Computed values

formula  space group  functional  magnetization M [μB/atom]
ordered HgSe0.8S0.2  R3m  r2SCAN+rVV10  0.0
TiFeIrGa  F-43m  DFT (r2SCAN)  0.0
CsHgAlSe3  P21/c  DFT (r2SCAN)  0.0
LaInP2S6  P21  DFT (r2SCAN)  0.0
zinc phosphorus triselenide  R-3  r2SCAN+rVV10  0.0
Ba2PtTe  Fm-3m  r2SCAN+rVV10  0.0
Hf4CN3  R-3m  DFT (PBEsol)  0.0
Ba2Fe2GeO7  P21  r2SCAN+U  0.0